Simulation summary

At the r²SCAN+rVV10 with HSE06 band edges level, cubic Cu(111)/cubic K2S(111) (remark: this method failed a lab check: a barrier's change between two metals on one substrate) shows a φ_Bn of 2.56 eV and a φ_Bp of 0.796 eV. At the r²SCAN level, ZrGe on Si(111) shows a γ_int of 0.865 J/m^2. According to G0W0 with the Wannier-Mott model (from r²SCAN), ZnIn2SnO6 (space group R3) (remark: with the binding by the Wannier-Mott model) has a computed optical band gap (G0W0-BSE) of 3.19 eV and a lowest direct exciton energy (G0W0+BSE) of 3.25 eV. At the HSE06 level, ordered In0.75Al0.25N (space group Cm) shows a N_v*K* (electrons, HSE06) of 0.9, a minimum eigenvalue of the electron effective mass tensor at the HSE06 level of 0.14 m0, a m_e* (HSE06, heaviest direction) of 0.16 m0, an assured electron complexity factor (HSE06) of 0.9, an assured electron density-of-states effective mass (HSE06) of 0.14 m0 and a minimum vertical separation between the two lowest conduction bands near the CBM (HSE06, up to 5 eV) of 3.10 eV. At the r²SCAN level, a-ZrO2 with an AgRe overlayer (remark: a learned potential made the glass; this method failed a lab check: effective work function on HfO₂) shows an effective metal work function of 4.01 eV. At the r²SCAN with HSE06 band edges level, the ZnS(001)/Ta interface (remark: this method failed a lab check: a barrier's change between two contacts on one III–V crystal; this method failed a lab check: a barrier's change between two nitrides or other such compounds on Si or Ge) shows a φ_Bn of 1.10 eV and a φ_Bp of 2.26 eV. In the lab, Ta on ZnS shows a Schottky barrier for electrons of 1.1 eV (300 K, n-type, highest reported value). At the r²SCAN+rVV10 level, cubic LaTe(100) with a tetragonal ZrH2(101) overlayer shows a work of separation W_sep of 1.10 J/m^2, a minimum interfacial distance of 2.37 Å and a contact potential across the interface of 0.852 eV. At the r²SCAN+rVV10 with HSE06 band edges level, monolayer SnS2 on VSe2 (remark: this method failed a lab check: a barrier's change between two contacts, against spectra) shows a φ_Bn of 0.345 eV and a φ_Bp of 2.12 eV.